Q: What does harmonic transition-state theory on optB88-vdW//rev-vdW-DF2 give for CuI* → Cu* + I*, θ-CuAl2(001), Al-terminated, 21.9 Cu·nm⁻² pre-adsorbed (supercell area of 1.46 nm²) (remark: the same calculation in rev-vdW-DF2 missed its lab check on clean surfaces' barriers; the layer has a lower arrangement that the search missed; the barrier may be far too high, as the path may not begin at the reactant's lowest pose; the surface itself rearranges; counts from the reactant's rearranged layer; the top may be too high, as its layer is in a higher form than the reactant's; the layer is metastable)?
A: The base-10 logarithm of the reactive sticking coefficient at 300 °C is 0.0.

Q: What does harmonic transition-state theory on r²SCAN+rVV10//rev-vdW-DF2 give for the reaction Rh(acac)(cod)* → Rh(cyclo[CCH2CH2CHCHCH2CH2CH])(acac)* + H* on Rh(211) precovered with 11.2 B per nm² (1.78 nm² cell, acac: acetylacetonate, cod: 1,5-cyclooctadiene) (remark: the same calculation in rev-vdW-DF2 missed its lab check on clean surfaces' barriers; the slab's lower magnetic state isn't used; may be too fast, as any rise to the separated fragments isn't counted)?
A: The base-10 logarithm of the reactive sticking coefficient at 300 °C is 0.0.

Task: estimate the harmonic transition-state theory on RPBE//rev-vdW-DF2 result for the reaction Ti(CH3)2Cp2* → Ti(CH3)Cp2* + CH3* on Si-terminated C54-TiSi2(111) precovered with 5.5 I per nm² (1.82 nm² cell) (remark: any barrier to entering the layer is left out; no saddle, and the path may rise further; may be too fast, as any rise to the separated fragments isn't counted).
Answer: log₁₀ of the reaction probability per gas-surface collision at 300 °C, without blocking by the layer -15.7

Task: estimate the harmonic transition-state theory on RPBE//rev-vdW-DF2 result for the reaction Sc(N(CH3)2)3* → Sc(N(CH3)2)2* + N(CH3)2* on Al/Sc-terminated Al3Sc(111) precovered with 3.4 N(CH3)2 per nm² (supercell area of 2.03 nm²) (remark: the layer rearranges into a higher form than its reference, and a lower one may exist; may be too fast, as any rise to the separated fragments isn't counted).
Answer: log₁₀ of the reaction probability per gas-surface collision at 300 °C, without blocking by the layer -31.9

Q: What does harmonic transition-state theory on optB88-vdW//rev-vdW-DF2 give for dissociation of adsorbed Ni(CH2CHCH2)2 into Ni(CH2CHCH2)(CH2CCH2)* and H* on Ni-terminated δ-Ni2Si(100) (lattice parameters b < a < c) bearing 4.8 I atoms per nm² (supercell area of 1.05 nm²) (remark: the same calculation in rev-vdW-DF2 missed its lab check on clean surfaces' barriers; the barrier may be too high, as the path starts above the reactants' lowest state; the layer rearranges into a higher form than its reference, and a lower one may exist; may be too fast, as any rise to the separated fragments isn't counted)?
A: The log₁₀ of the reaction probability per gas-surface collision at 300 °C, without blocking by the layer is -10.4.

Q: What does harmonic transition-state theory on RPBE//rev-vdW-DF2 give for the reaction BH3* → BH2* + H* on Mo(110) precovered with 6.2 I per nm² (1.12 nm² cell) (remark: any barrier to entering the layer is left out)?
A: The log₁₀ of the reaction probability per gas-surface collision at 300 °C, without blocking by the layer is 0.0.

Task: estimate the harmonic transition-state theory on r²SCAN+rVV10//rev-vdW-DF2 result for the reaction Ir(acac)(CO)2* → Ir(CO)2* + acac* on Ir(211) precovered with 1.6 acac per nm² (1.82 nm² cell, acac: acetylacetonate) (remark: the same calculation in rev-vdW-DF2 missed its lab check on clean surfaces' barriers; the layer has a lower arrangement that the search missed; the barrier may be too high, as the path starts above the reactants' lowest state; the layer rearranges into a higher form than its reference, and a lower one may exist; the search may have missed a lower arrangement of the layer; may be too fast, as any rise to the separated fragments isn't counted).
Answer: log₁₀ of the reaction probability per gas-surface collision at 300 °C, without blocking by the layer 0.0

Task: estimate the harmonic transition-state theory on RPBE//rev-vdW-DF2 result for the reaction Ni(CH2CHCH2)(Cp)* → Ni(cyclo[CCHCHCHCH])(CH2CHCH2)* + H* on Al/Ni-terminated NiAl(110) precovered with 3.0 (Cp) per nm² (supercell area of 1.64 nm²) (remark: may be too fast, as any rise to the separated fragments isn't counted).
Answer: log₁₀ of the reaction probability per gas-surface collision at 300 °C, without blocking by the layer -30.2

Q: What does harmonic transition-state theory on RPBE//rev-vdW-DF2 give for dissociation of adsorbed SiHCl3 into SiHCl2* and Cl* on Si-terminated TaSi2(10-12) bearing 3.9 N(CH3)2 per nm² (supercell area of 1.53 nm²) (remark: the barrier may be too low, as DFT didn't follow the whole path)?
A: The log₁₀ of the reaction probability per gas-surface collision at 300 °C, without blocking by the layer is -20.2.

Task: estimate the harmonic transition-state theory on RPBE//rev-vdW-DF2 result for the formation of AlI2* and I* from AlI3* on the Al/Rh-terminated RhAl(110) slab with Cl preadsorbed at an areal density of 5.9 nm⁻² (supercell area of 1.01 nm²) (remark: the saddle has no imaginary mode on a rigid slab; may be too fast, as any rise to the separated fragments isn't counted).
Answer: log₁₀ of the reaction probability per gas-surface collision at 300 °C, without blocking by the layer -9.2

Q: What does harmonic transition-state theory on RPBE//rev-vdW-DF2 give for the reaction Ni(CH2CHCH2)(Cp)* → Ni(CH2CHCH2)* + (Cp)* on Ni/Si-terminated NiSi(111) precovered with 4.3 I per nm² (supercell area of 1.16 nm²) (remark: the layer rearranges into a higher form than its reference, and a lower one may exist; any barrier to entering the layer is left out; DFT didn't follow the whole path; may be too fast, as any rise to the separated fragments isn't counted)?
A: The log₁₀ of the reaction probability per gas-surface collision at 300 °C, without blocking by the layer is -21.8.

Task: estimate the harmonic transition-state theory on r²SCAN+rVV10//rev-vdW-DF2 result for dissociation of adsorbed SiH2I2 into SiH2I* and I* on Si-terminated NiSi2(111) bearing 1.7 PF3 per nm² (supercell area of 1.15 nm²) (remark: the same calculation in rev-vdW-DF2 missed its lab check on clean surfaces' barriers; any barrier to entering the layer is left out; only an estimate, as no saddle converged).
Answer: log₁₀ of the reaction probability per gas-surface collision at 300 °C, without blocking by the layer -1.2

Q: What does harmonic transition-state theory on optB88-vdW//rev-vdW-DF2 give for the reaction Si3H8* → SiH3SiH2* + SiH3* on Ru/Si-terminated CsCl-type RuSi(110) precovered with 7.2 Cl per nm² (supercell area of 0.97 nm²) (remark: the same calculation in rev-vdW-DF2 missed its lab check on clean surfaces' barriers; the surface itself rearranges; the layer rearranges into a higher form than its reference, and a lower one may exist; any barrier to entering the layer is left out; only an estimate, as no saddle converged)?
A: The log₁₀ of the reaction probability per gas-surface collision at 300 °C, without blocking by the layer is 0.0.

Q: What does harmonic transition-state theory on rev-vdW-DF2 give for the decomposition of surface-bound CH3CH2I to surface-bound C2H5 and I on Ru(0001) with 5.9 coadsorbed CH3 per nm² (supercell area of 1.02 nm²) (remark: this method missed its lab check on clean surfaces' barriers; any barrier to entering the layer is left out)?
A: The log₁₀ of the reaction probability per gas-surface collision at 300 °C, without blocking by the layer is 0.0.

Q: What does harmonic transition-state theory on r²SCAN+rVV10//rev-vdW-DF2 give for the reaction Si3H8* → SiH3SiH2SiH2* + H* on Si-terminated tetragonal MoSi2(112) precovered with 4.0 PF3 per nm² (supercell area of 1.24 nm²) (remark: the same calculation in rev-vdW-DF2 missed its lab check on clean surfaces' barriers; the layer has a lower arrangement that the search missed; the surface itself rearranges; counts from the reactant's rearranged layer; the top may be too high, as its layer is in a higher form than the reactant's; the search may have missed a lower arrangement of the layer)?
A: The log₁₀ of the reaction probability per gas-surface collision at 300 °C, without blocking by the layer is -3.5.

Task: estimate the harmonic transition-state theory on r²SCAN+rVV10//rev-vdW-DF2 result for the reaction AlH3(N(CH3)3)* → AlH2(N(CH3)3)* + H* on Al-terminated Al3Ti(110) precovered with 7.1 CH3 per nm² (supercell area of 1.4 nm²) (remark: the same calculation in rev-vdW-DF2 missed its lab check on clean surfaces' barriers; the layer has a lower arrangement that the search missed; the layer rearranges into a higher form than its reference, and a lower one may exist; the search may have missed a lower arrangement of the layer; the layer is metastable; may be too fast, as any rise to the separated fragments isn't counted).
Answer: log₁₀ of the reaction probability per gas-surface collision at 300 °C, without blocking by the layer 0.0

Task: estimate the harmonic transition-state theory on optB88-vdW//rev-vdW-DF2 result for dissociation of one N(CH3)2 ligand from adsorbed Al(N(CH3)2)3, giving Al(N(CH3)2)2* and N(CH3)2*, on Al-terminated RuAl(100) at an Cl precoverage of 5.0 nm⁻² (supercell area of 1.61 nm²) (remark: the same calculation in rev-vdW-DF2 missed its lab check on clean surfaces' barriers; the layer rearranges into a higher form than its reference, and a lower one may exist; any barrier to entering the layer is left out; may be too fast, as any rise to the separated fragments isn't counted).
Answer: log₁₀ of the reaction probability per gas-surface collision at 300 °C, without blocking by the layer 0.0

Q: What does harmonic transition-state theory on r²SCAN+rVV10//rev-vdW-DF2 give for the reaction SiH3CH3* → CH3* + SiH3* on Si-terminated CoSi2(111) precovered with 3.4 acac per nm² (1.49 nm² cell, acac: acetylacetonate) (remark: the same calculation in rev-vdW-DF2 missed its lab check on clean surfaces' barriers; the layer has a lower arrangement that the search missed; the surface itself rearranges; the layer rearranges into a higher form than its reference, and a lower one may exist; the barrier may be too low, as DFT didn't follow the whole path)?
A: The log₁₀ of the reaction probability per gas-surface collision at 300 °C, without blocking by the layer is -9.4.

Q: What does harmonic transition-state theory on r²SCAN+rVV10//rev-vdW-DF2 give for the reaction AlH(CH3)2* → AlH(CH3)* + CH3* on Al-terminated γ-TiAl(110) precovered with 3.7 CH3CH(CH3)O per nm² (supercell area of 1.37 nm²) (remark: the same calculation in rev-vdW-DF2 missed its lab check on clean surfaces' barriers; the layer rearranges into a higher form than its reference, and a lower one may exist; the search may have missed a lower arrangement of the layer; the barrier may be far too high, as the top wasn't joined to the reactant; any barrier to entering the layer is left out; no saddle, as the path falls straight to the products; the slab's lower magnetic state isn't used; further bonds break past the saddle)?
A: The log₁₀ of the reaction probability per gas-surface collision at 300 °C, without blocking by the layer is -0.1.

Task: estimate the harmonic transition-state theory on RPBE//rev-vdW-DF2 result for the reaction AlH3(N(CH3)3)* → AlH2(N(CH3)3)* + H* on Al/Ir-terminated IrAl(110) precovered with 2.9 CH2CHCH2 per nm² (1.02 nm² cell) (remark: only an estimate, as no saddle converged; may be too fast, as any rise to the separated fragments isn't counted).
Answer: log₁₀ of the reaction probability per gas-surface collision at 300 °C, without blocking by the layer 0.0

Task: estimate the harmonic transition-state theory on rev-vdW-DF2 result for the reaction WO2Cl2* → WOCl2* + O* on Si-terminated tetragonal WSi2(112) precovered with 4.0 N(CH3)2 per nm² (1.24 nm² cell) (remark: this method missed its lab check on clean surfaces' barriers; the surface itself rearranges; the layer rearranges into a higher form than its reference, and a lower one may exist; any barrier to entering the layer is left out; may be too fast, as any rise to the separated fragments isn't counted).
Answer: log₁₀ of the reaction probability per gas-surface collision at 300 °C, without blocking by the layer -1.3

Task: estimate the harmonic transition-state theory on r²SCAN+rVV10//rev-vdW-DF2 result for the decomposition of SiH3N(CH3)2* to SiH2N(CH3)2* + H* over silicon-terminated Mo3Si(110) with preadsorbed molybdenum (17.7 atoms/nm²) (supercell area of 1.35 nm²) (remark: the same calculation in rev-vdW-DF2 missed its lab check on clean surfaces' barriers; the saddle is mainly another motion than the bond's breaking; may be too fast, as any rise to the separated fragments isn't counted).
Answer: base-10 logarithm of the reactive sticking coefficient at 300 °C 0.0

Task: estimate the harmonic transition-state theory on RPBE//rev-vdW-DF2 result for the reaction I2* → 2 I* on Si-terminated MnP-type RhSi(011) (axes b < a < c) precovered with 8.8 Cl per nm² (supercell area of 1.58 nm²) (remark: the saddle has no imaginary mode on a rigid slab; any barrier to entering the layer is left out).
Answer: log₁₀ of the reaction probability per gas-surface collision at 300 °C, without blocking by the layer -17.4